{"formula": "HoHg3", "sg": "P6_3/mmc", "xc": "r²SCAN", "intraband plasma frequency [eV]": 5.29, "rms Fermi velocity ⟨v_F²⟩^(1/2) [×10⁵ m/s]": 7.56, "ρλ [×10⁻¹⁶ Ω m²]": 13.9, "smallest principal plasma frequency [eV]": 5.05, "largest principal value of ω_p [eV]": 5.41, "ρλ along the most favorable axis [×10⁻¹⁶ Ω m²]": 13.4}
{"formula": "Fe6NiP4", "sg": "P-6m2", "xc": "r²SCAN", "intraband plasma frequency [eV]": 1.87, "rms Fermi velocity ⟨v_F²⟩^(1/2) [×10⁵ m/s]": 1.75, "ρλ [×10⁻¹⁶ Ω m²]": 28.6, "smallest principal plasma frequency [eV]": 1.57, "largest principal value of ω_p [eV]": 2.35, "ρλ along the most favorable axis [×10⁻¹⁶ Ω m²]": 16.3}
{"formula": "Zr9Cu2P4", "sg": "P4/mbm", "xc": "r²SCAN", "intraband plasma frequency [eV]": 2.24, "rms Fermi velocity ⟨v_F²⟩^(1/2) [×10⁵ m/s]": 2.05, "ρλ [×10⁻¹⁶ Ω m²]": 21.8, "smallest principal plasma frequency [eV]": 1.84, "largest principal value of ω_p [eV]": 2.89, "ρλ along the most favorable axis [×10⁻¹⁶ Ω m²]": 14.1}
{"formula": "CoRh2Pt6", "sg": "Fmmm", "xc": "r²SCAN", "intraband plasma frequency [eV]": 6.12, "rms Fermi velocity ⟨v_F²⟩^(1/2) [×10⁵ m/s]": 4.51, "ρλ [×10⁻¹⁶ Ω m²]": 6.87, "smallest principal plasma frequency [eV]": 5.78, "largest principal value of ω_p [eV]": 6.34, "ρλ along the most favorable axis [×10⁻¹⁶ Ω m²]": 6.51}
{"formula": "PrMg2", "sg": "Fd-3m", "xc": "r²SCAN", "intraband plasma frequency [eV]": 3.44, "rms Fermi velocity ⟨v_F²⟩^(1/2) [×10⁵ m/s]": 3.63, "ρλ [×10⁻¹⁶ Ω m²]": 16.1}
{"formula": "Sc4Mo2In3C3", "sg": "C2/c", "xc": "r²SCAN", "intraband plasma frequency [eV]": 2.78, "rms Fermi velocity ⟨v_F²⟩^(1/2) [×10⁵ m/s]": 3.84, "ρλ [×10⁻¹⁶ Ω m²]": 26.9, "smallest principal plasma frequency [eV]": 1.22, "largest principal value of ω_p [eV]": 3.30, "ρλ along the most favorable axis [×10⁻¹⁶ Ω m²]": 19.1}
{"formula": "TaCr3Pt12", "sg": "P4/mmm", "xc": "r²SCAN", "intraband plasma frequency [eV]": 3.69, "rms Fermi velocity ⟨v_F²⟩^(1/2) [×10⁵ m/s]": 2.72, "ρλ [×10⁻¹⁶ Ω m²]": 11.8, "smallest principal plasma frequency [eV]": 3.00, "largest principal value of ω_p [eV]": 3.99, "ρλ along the most favorable axis [×10⁻¹⁶ Ω m²]": 10.1}
{"formula": "Ti5Ge2Sb", "sg": "I4/mcm", "xc": "r²SCAN", "intraband plasma frequency [eV]": 2.44, "rms Fermi velocity ⟨v_F²⟩^(1/2) [×10⁵ m/s]": 1.97, "ρλ [×10⁻¹⁶ Ω m²]": 17.6, "smallest principal plasma frequency [eV]": 2.29, "largest principal value of ω_p [eV]": 2.51, "ρλ along the most favorable axis [×10⁻¹⁶ Ω m²]": 16.8}
{"formula": "Zr5AgGe3", "sg": "P63/mcm", "xc": "r²SCAN", "intraband plasma frequency [eV]": 2.32, "rms Fermi velocity ⟨v_F²⟩^(1/2) [×10⁵ m/s]": 3.29, "ρλ [×10⁻¹⁶ Ω m²]": 32.8, "smallest principal plasma frequency [eV]": 1.40, "largest principal value of ω_p [eV]": 3.49, "ρλ along the most favorable axis [×10⁻¹⁶ Ω m²]": 15.4}
{"formula": "Pd2Pt5In", "sg": "Pbam", "xc": "r²SCAN", "intraband plasma frequency [eV]": 3.69, "rms Fermi velocity ⟨v_F²⟩^(1/2) [×10⁵ m/s]": 2.60, "ρλ [×10⁻¹⁶ Ω m²]": 11.5, "smallest principal plasma frequency [eV]": 3.34, "largest principal value of ω_p [eV]": 4.15, "ρλ along the most favorable axis [×10⁻¹⁶ Ω m²]": 9.98}
{"formula": "ScTi2Ni4Ge4", "sg": "Immm", "xc": "r²SCAN", "intraband plasma frequency [eV]": 2.25, "rms Fermi velocity ⟨v_F²⟩^(1/2) [×10⁵ m/s]": 1.93, "ρλ [×10⁻¹⁶ Ω m²]": 23.3, "smallest principal plasma frequency [eV]": 1.75, "largest principal value of ω_p [eV]": 2.46, "ρλ along the most favorable axis [×10⁻¹⁶ Ω m²]": 20.3}
{"formula": "BaMg2Ag", "sg": "R3m", "xc": "r²SCAN", "intraband plasma frequency [eV]": 4.30, "rms Fermi velocity ⟨v_F²⟩^(1/2) [×10⁵ m/s]": 6.28, "ρλ [×10⁻¹⁶ Ω m²]": 19.1, "smallest principal plasma frequency [eV]": 2.82, "largest principal value of ω_p [eV]": 4.88, "ρλ along the most favorable axis [×10⁻¹⁶ Ω m²]": 15.9}
{"formula": "Sr5Ir3O12", "sg": "P-62m", "xc": "r²SCAN", "intraband plasma frequency [eV]": 0.87, "rms Fermi velocity ⟨v_F²⟩^(1/2) [×10⁵ m/s]": 1.57, "ρλ [×10⁻¹⁶ Ω m²]": 106, "smallest principal plasma frequency [eV]": 0.11, "largest principal value of ω_p [eV]": 1.50, "ρλ along the most favorable axis [×10⁻¹⁶ Ω m²]": 36.0}
{"formula": "Mg4HfPt15", "sg": "P4/mmm", "xc": "r²SCAN", "intraband plasma frequency [eV]": 4.77, "rms Fermi velocity ⟨v_F²⟩^(1/2) [×10⁵ m/s]": 4.06, "ρλ [×10⁻¹⁶ Ω m²]": 9.93, "smallest principal plasma frequency [eV]": 3.79, "largest principal value of ω_p [eV]": 5.19, "ρλ along the most favorable axis [×10⁻¹⁶ Ω m²]": 8.28}
{"formula": "BaZn2", "sg": "C2/m", "xc": "r²SCAN", "intraband plasma frequency [eV]": 2.33, "rms Fermi velocity ⟨v_F²⟩^(1/2) [×10⁵ m/s]": 3.65, "ρλ [×10⁻¹⁶ Ω m²]": 36.8, "smallest principal plasma frequency [eV]": 1.49, "largest principal value of ω_p [eV]": 2.72, "ρλ along the most favorable axis [×10⁻¹⁶ Ω m²]": 28.8}
{"formula": "Sr2Rh5Ge4", "sg": "Fmmm", "xc": "r²SCAN", "intraband plasma frequency [eV]": 3.81, "rms Fermi velocity ⟨v_F²⟩^(1/2) [×10⁵ m/s]": 4.67, "ρλ [×10⁻¹⁶ Ω m²]": 17.4, "smallest principal plasma frequency [eV]": 2.39, "largest principal value of ω_p [eV]": 5.60, "ρλ along the most favorable axis [×10⁻¹⁶ Ω m²]": 8.88}
{"formula": "Y3S4", "sg": "C2/m", "xc": "r²SCAN", "intraband plasma frequency [eV]": 3.14, "rms Fermi velocity ⟨v_F²⟩^(1/2) [×10⁵ m/s]": 6.02, "ρλ [×10⁻¹⁶ Ω m²]": 30.8, "smallest principal plasma frequency [eV]": 2.62, "largest principal value of ω_p [eV]": 3.90, "ρλ along the most favorable axis [×10⁻¹⁶ Ω m²]": 20.5}
{"formula": "AgRh5S8", "sg": "F-43m", "xc": "r²SCAN", "intraband plasma frequency [eV]": 1.41, "rms Fermi velocity ⟨v_F²⟩^(1/2) [×10⁵ m/s]": 1.79, "ρλ [×10⁻¹⁶ Ω m²]": 47.0, "current spin polarization [%]": 100}
{"formula": "Rb2Al2Sb3", "sg": "C2/m", "xc": "r²SCAN+rVV10", "intraband plasma frequency [eV]": 1.81, "rms Fermi velocity ⟨v_F²⟩^(1/2) [×10⁵ m/s]": 4.58, "ρλ [×10⁻¹⁶ Ω m²]": 73.1, "smallest principal plasma frequency [eV]": 0.23, "largest principal value of ω_p [eV]": 3.06, "ρλ along the most favorable axis [×10⁻¹⁶ Ω m²]": 26.0}
{"formula": "calcium monocarbide", "sg": "C2/m", "xc": "r²SCAN+rVV10", "intraband plasma frequency [eV]": 3.26, "rms Fermi velocity ⟨v_F²⟩^(1/2) [×10⁵ m/s]": 4.29, "ρλ [×10⁻¹⁶ Ω m²]": 21.0, "smallest principal plasma frequency [eV]": 1.59, "largest principal value of ω_p [eV]": 4.22, "ρλ along the most favorable axis [×10⁻¹⁶ Ω m²]": 13.2}
{"formula": "YAg2Sn2", "sg": "I4/mmm", "xc": "r²SCAN", "intraband plasma frequency [eV]": 4.04, "rms Fermi velocity ⟨v_F²⟩^(1/2) [×10⁵ m/s]": 7.92, "ρλ [×10⁻¹⁶ Ω m²]": 25.2, "smallest principal plasma frequency [eV]": 3.66, "largest principal value of ω_p [eV]": 4.22, "ρλ along the most favorable axis [×10⁻¹⁶ Ω m²]": 24.6}
{"formula": "AgAu6Zn4", "sg": "I-42m", "xc": "r²SCAN", "intraband plasma frequency [eV]": 5.38, "rms Fermi velocity ⟨v_F²⟩^(1/2) [×10⁵ m/s]": 8.67, "ρλ [×10⁻¹⁶ Ω m²]": 16.1, "smallest principal plasma frequency [eV]": 5.26, "largest principal value of ω_p [eV]": 5.43, "ρλ along the most favorable axis [×10⁻¹⁶ Ω m²]": 15.6}
{"formula": "Sc6Ir2O", "sg": "P2_1/c", "xc": "r²SCAN", "intraband plasma frequency [eV]": 1.71, "rms Fermi velocity ⟨v_F²⟩^(1/2) [×10⁵ m/s]": 1.71, "ρλ [×10⁻¹⁶ Ω m²]": 30.7, "smallest principal plasma frequency [eV]": 1.53, "largest principal value of ω_p [eV]": 1.83, "ρλ along the most favorable axis [×10⁻¹⁶ Ω m²]": 27.1}
{"formula": "Ba2ScO4", "sg": "I4/mmm", "xc": "r²SCAN", "intraband plasma frequency [eV]": 1.41, "rms Fermi velocity ⟨v_F²⟩^(1/2) [×10⁵ m/s]": 1.46, "ρλ [×10⁻¹⁶ Ω m²]": 38.9, "smallest principal plasma frequency [eV]": 1.22, "largest principal value of ω_p [eV]": 1.74, "ρλ along the most favorable axis [×10⁻¹⁶ Ω m²]": 26.5}